HSE06+D3 run on InSbS (#8), 2D sheet, 1L finished: electron band mass = 0.65 m0
r2SCAN+D3(BJ) run on cadmium iodide (#166), 2D sheet, 2 ML finished: electron band mass = 0.46 m0
r2SCAN run on Cu4Hg2Si2Te7S (#1) finished: electron band mass = 0.10 m0
r2SCAN+SOC run on Zn5Se3Te2 (#160) finished: electron band mass = 0.11 m0
r2SCAN+D3(BJ) run on CaMgP2Te3Se3 (#1) (remark: doubtful) finished: electron band mass = 0.62 m0
SCAN+rVV10 run on MgPbSSe (#187) (remark: doubtful) finished: electron band mass = 0.70 m0
rev-vdW-DF2 run on Ga2TeSe (#156) finished: electron band mass = 0.10 m0
rVV10 run on aluminum sulfide (#36) finished: electron band mass = 0.59 m0
SOGGA run on Bi4SnSiO10 (Cm) (remark: doubtful) finished: electron band mass = 0.57 m0
r2SCAN run on La2C2N4ClF (#6) (remark: doubtful) finished: electron band mass = 2.30 m0
PBEsol run on Sr3In3SnGe2H3 (#146) finished: electron band mass = 0.24 m0
PBEsol run on Cd2ZnHg3S5Te (#1) (remark: doubtful: the gap is so narrow that the bands may be inverted) finished: electron band mass = 0.04 m0
r2SCAN run on BaCa3Se4 (P4/mmm) finished: electron band mass = 0.42 m0
HSE06 run on MgAg2SiSSe3 (#8) finished: electron band mass = 0.19 m0
PBEsol run on ZnCd5Be2S4Te4 (#8) finished: electron band mass = 0.13 m0
r2SCAN+rVV10 run on Hf3Zr2S2Se8 (#8), 2D sheet, 1L (remark: doubtful) finished: electron band mass = 0.39 m0
HSE06 run on Li6VSbO8 (#3) finished: electron band mass = 2.68 m0
r2SCAN run on Pb8Sn2Se3S3Te4 (#38) finished: electron band mass = 0.47 m0
r2SCAN run on Ag2SnTiS4 (silver tin titanium sulfide) (#31) (remark: doubtful) finished: electron band mass = 1.20 m0
r2SCAN run on Fr3KCl4 (Cmmm) finished: electron band mass = 0.39 m0
SOGGA run on CaInClBr2 (#63) (remark: doubtful) finished: electron band mass = 0.52 m0
r2SCAN run on Cd3Zn2S5 (cadmium zinc sulfide) (#8) finished: electron band mass = 0.17 m0
LDA run on InGaAl3P5 (R3m) finished: electron band mass = 0.35 m0
r2SCAN run on CoIrSb2P2 (#7) finished: electron band mass = 0.49 m0
MS-B86bl run on BaIn2O4 (barium indium oxide) (#227) finished: electron band mass = 0.32 m0
MVS run on Bi4S3O3 (#9) finished: electron band mass = 0.89 m0
GFN1-xTB (tight binding) run on W3Se5S (#8) (remark: doubtful: it relaxed to a cell whose proportions differ from the given one's by over 8%) finished: electron band mass = 0.62 m0
HSE06 run on Zn2GaPN4 (#31) finished: electron band mass = 0.31 m0
PBEsol run on CuBiSF2 (#63) finished: electron band mass = 0.41 m0
HLE17 run on BiSbGa2O6 (#8) (remark: doubtful) finished: electron band mass = 0.54 m0
r2SCAN run on K2SnBr4 (potassium tin bromide) (#12) finished: electron band mass = 0.64 m0
optB88-vdW run on BaAl2S2Se2 (#66) (remark: doubtful) finished: electron band mass = 0.64 m0